DFT results

crystal & space group & case & method & remark & result \\
\hline
HfSSe & P3m1 & sheet, N = 4 layers & DFT (PBE) & - & calculated band-gap energy 0.6 eV \\
O$_{6}$Pb$_{2}$SnTi (100) & I4/m & 5.7 Å thin film & DFT (PBE) & - & average nearest-neighbour interatomic distance 1.994 Å; z$_{max}$ − z$_{min}$ of the slab's atomic positions 4.450 Å; minimum interatomic distance 1.831 Å \\
C$_{3}$HfTa$_{2}$ (10$\bar{1}$0) & P$\bar{3}$m1 & 5.5 Å thin film & SevenNet-0 (machine-learned potential) & - & γ$_{surf}$ 3.5 J m⁻² \\
CdF$_{4}$Mg & Cmmm & - & DFT (PBEsol) & - & ΔE$_{f}$ -2.8 eV atom⁻¹ \\
Mo & - & (001) film, about 8 Å thick, with W for the outermost Mo & r2SCAN meta-GGA & - & calculated band-gap energy 0.0 eV \\
AsGa$_{2}$N (11$\bar{2}$0) & P3m1 & 5.4 Å thin film & r2SCAN meta-GGA & - & E$_{vac}$ − E$_{CBM}$ 4.4 eV \\
Mg$_{2}$SSe & R3m & - & DFT (PBE) & - & lattice parameter a 4.128 Å; lattice parameter c 40.53 Å; density ρ 2.660 g/cm3; average nearest-neighbour interatomic distance 2.505 Å; minimum interatomic distance 2.464 Å \\
MoO$_{12}$Re$_{3}$ & P4/mmm & point defect $\mathrm{N_{O}}$ (site 4 of 4), 1/24 substitution & r2SCAN meta-GGA & - & energy of substitution 3.4 eV \\
MgN$_{2}$Re (11$\bar{2}$0) & P6$_{3}$/mmc & 5.8 Å thin film & DFT (PBEsol) & - & γ$_{surf}$ 1.6 J m⁻² \\
CoHf$_{2}$NiPt$_{2}$Si$_{4}$ & Cm & - & PET-OMat-S (machine-learned potential) & - & Hill shear modulus 69.55 GPa; Hill-averaged Young's modulus 185.0 GPa; maximum phonon frequency at Γ (simulation cell) 535.9 1/cm; mixing energy relative to Hf$_{2}$CoNi$_{3}$Si$_{4}$ and Hf$_{2}$CoPt$_{3}$Si$_{4}$ in the Cm structure -13.24 meV atom⁻¹ \\
stishovite (SiO2) & P42/mnm & neutral O interstitial, 48-atom cell & DFT (PBEsol) & - & maximum change in position of a host atom 0.591 Å \\
CdLi$_{3}$ & Fm$\bar{3}$m & - & PBEsol+D3 & doubtful: it includes the strain energy of another functional's geometry & ΔE$_{f}$ -0.2 eV atom⁻¹ \\
AlInN$_{3}$Sc & Cc & - & r2SCAN meta-GGA & doubtful & hole effective mass (harmonic mean over directions) 1.598 m0 \\
Hf3Ge2 & P4/mbm & (100) surface, 7.2 Å film & PET-OMat-S (machine-learned potential) & - & γ$_{surf}$ 2.1 J m⁻² \\
NbS$_{4}$Sb & P2/m & sheet, N = 3 layers & PBE+D3(BJ) & - & average nearest-neighbour interatomic distance 2.481 Å; thickness d from the bottommost to the topmost atom 14.11 Å; mean layer spacing 5.578 Å \\
HgMg$_{3}$S$_{2}$Se$_{2}$ (11$\bar{2}$0) & P3m1 & 10.4 Å thin film & r2SCAN meta-GGA & - & E$_{vac}$ − E$_{CBM}$ 3.9 eV \\